Calculated properties

1. methylated a-SiO2 representing SiOCH, with surface densities of 2.8 nm⁻² for Si-CH3 and 1.4 nm⁻² for OH, reaction O-H* + Mo(MeCp)(CO)2(NO) → O-Mo(CO)2(NO)* + MeCpH (Mo(MeCp)(CO)2(NO) = dicarbonyl(methylcyclopentadienyl)(nitrosyl)molybdenum), 1.45 nm² supercell: r²SCAN+rVV10 (remark: not checked against measurements; one patch of a glass that a learned potential made; the slab may have a lower form) reaction energy to the adsorbed products, relative to the separated reactants -0.06 eV, overall reaction energy, separated reactants to separated products 1.12 eV, reaction energy including product desorption, relative to the separated reactants, with the surface annealed 0.97 eV, energy cost of desorbing the volatile by-product 1.18 eV